First-principles data

Within DFT-PBEsol, a neutral Te-on-Se antisite defect (Te(Se)) in Pb7S2Se2Te3 (space group C2/m) (42-atom cell, from the pure elements) is found to have an E_form of 0.43 eV.

NbSn2Te2S2Se2 (space group Cm) was studied in DFT-r2SCAN (remark: doubtful: it includes the strain energy of another functional's geometry), where its enthalpy of formation equals -0.49 eV atom⁻¹.